Calculations on indium gallium phosphide (InGa2P3) (P3m1) (biaxial ε∥ = +0.5%, (0001) plane) with PBEsol yield an electron band mass of 0.09 m0.
With PBEsol, we obtain for Cd5 S3 Se2 (R3m) an electron band mass of 0.08 m0.
With optB88-vdW, we obtain for CdSc2S4 thiospinel an electron band mass of 0.25 m0.
Calculations on cadmium zinc telluride (CdZnTe2) (P3m1) (ε = -3% along [11-20], all other strain components zero) with rev-vdW-DF2 yield an electron band mass of 0.06 m0.
Calculations on CdAgPO4 (Cmcm) with PBE yield an electron band mass of 0.33 m0.
With PBE, we obtain for MgLu2TiO6 (P4/mmm) (on the lattice of MgLa2TiO6) an electron band mass of 0.60 m0.
With PBEsol, we obtain for aluminum scandium indium nitride (Al2ScInN4) (P2/m) (+0.8% uniaxial deformation along [001]) (remark: doubtful) an electron band mass of 0.54 m0.
With LDA, we obtain for magnesium zinc fluoride (Mg3ZnF8) (Pmmm) an electron band mass of 0.53 m0.
With PBE, we obtain for magnesium monoxide (MgO) (Fm-3m) an electron band mass of 0.34 m0.
Calculations on LaYAl2O6 (R32) (-2% biaxial strain in the (0001) plane) with PBE yield an electron band mass of 1.16 m0.
Calculations on MgGaAlO4 (Imma) with PBE yield an electron band mass of 0.32 m0.
With r2SCAN, we obtain for lanthanum tantalum oxide (LaTa3O9) (C2/m) (+1% uniaxial deformation along [010]) (remark: doubtful) an electron band mass of 0.49 m0.
With PBEsol, we obtain for barium scandium tantalum oxide (Ba2ScTaO6) (Pmm2) (-3% uniaxial deformation along [100]) (remark: doubtful) an electron band mass of 0.73 m0.
Calculations on Zn2SSe (P3m1) (+2.25% biaxial strain in the (0001) plane) with PBEsol+D3 yield an electron band mass of 0.14 m0.
Calculations on As1 In3 P1 Sb1 (Imm2) with r²SCAN+rVV10 (remark: doubtful: the gap is so narrow that the bands may be inverted) yield an electron band mass of 0.03 m0.
With PBE, we obtain for columbite titanium(IV) oxide (ε = -3% along [010], all other strain components zero) (remark: doubtful) an electron band mass of 2.05 m0. In the lab, unstrained TiO2 (anatase, I41/amd) shows an electron mass of 1 m_e (approximate).
Calculations on K2TeCl3Br3 (R3m) with PBEsol (remark: doubtful) yield an electron band mass of 0.43 m0.
With PBEsol, we obtain for Cd2 S3 Se2 Zn3 (R3m) an electron band mass of 0.11 m0.
Calculations on Cl6 Ge1 K2 Sn1 (Pm) ((100)-plane biaxial strain: +1.5%, cell clamped out of plane) with PBEsol yield an electron band mass of 1.27 m0.
Calculations on tetragonal lead(II) titanate (P4mm) (at a pressure of 4 GPa) with LDA (remark: doubtful) yield an electron band mass of 0.70 m0.
With rev-vdW-DF2, we obtain for silicon(IV) oxide (SiO2) (Cc) (-3.6% uniaxial deformation along [010]) an electron band mass of 0.52 m0. Experiment gives SiO2 (amorphous) an electron mass of 0.5 m_e (film, tunnelling effective mass, thermally grown thin oxide, Fowler-Nordheim tunnelling).
With PBE, we obtain for ScN (P63/mmc) (+3.38% shear strain between [0001] and [1-100]) an electron band mass of 0.34 m0.
Calculations on Ag1 Ga1 H4 O4 (P2/m) (at a pressure of 3 GPa) with PBE+D3(BJ) (remark: doubtful: the differences between the cells may be largely numerical noise or rounding) yield an electron band mass of 0.36 m0.
Calculations on Ba1 Ca1 O1 Se1 (P4/mmm) (at a pressure of 1.5 GPa) with LDA yield an electron band mass of 0.38 m0.